With RPBE//rev-vdW-DF2, we obtain for the reaction CH3CH2I* → CH2CH2I* + H* on Ir(111) precovered with 1.9 (Cp) per nm² (1.61 nm² cell) (remark: the layer has a lower arrangement that the search missed; further bonds break past the saddle) a reverse activation barrier from the separately adsorbed products of 0.14 eV.